When substitutional Ti on the Al site at a mixed-type threading dislocation with b = a + c in hexagonal AlN (space group P6_3mc) (Burgers vector 1/3⟨11-23⟩, line along [0001], glide plane (1-100), lowest core structure found, one defect per 10.0 Å of line) is calculated with DFT-r2SCAN (remark: this method missed its lab check in Si; may not be converged with the cell's size), the segregation energy to the dislocation for charge state +1, sign chosen so that positive means attraction is 1.07 eV, the segregation energy to the dislocation for charge state 0, sign chosen so that positive means attraction is 1.66 eV and the segregation energy to the dislocation for charge state -1, sign chosen so that positive means attraction is 2.94 eV.